Computed values

wurtzite GaN (P63mc), As_N–Fe_Ga pair, charge +1, spin 2, about C3v symmetry, nucleus: Ga with 3 N at 1.92 to 1.93 Å and 1 As at 2.32 Å, 3.83 Å from the atom with the most spin, mean of 3 alike
functional: r2SCAN on HSE06 geometries
remark: may be spin-contaminated; the isotropic part lacks core polarization; in a test radical the isotropic part was over 25% off the all-electron value
⁶⁹Ga isotropic hyperfine coupling: 7.30 MHz
dipolar hyperfine coupling T(⁶⁹Ga) (A∥ = A_iso + 2T): 1.39 MHz